Computed values

## a-InGaZnO₄ (cooled at 270 K/ps) with interstitial O, at a site where it rests at charge 0 as a peroxide ion, with O bonded to In at 2.17 Å, In at 2.23 Å, In at 2.24 Å, and O bonded to Ga at 1.90 Å, In at 2.25 Å
DD-PBE0 results
remark: a learned potential made the glass; not checked against measurements, and a related check on crystals missed; a single hole may be bound too weakly; one site in one model; a lower form of another sort isn't counted
acceptor level (-/0) below Ec: 1.06 eV
double acceptor level (2-/-) below Ec: 1.90 eV
acceptor level (-/0) above Ev: 2.31 eV
double acceptor level (2-/-) above Ev: 1.47 eV